[LDA] PdAuIn2 [P-3m1], (0001) plane strained biaxially by -1.5%: calculated E_gap = 0.00 eV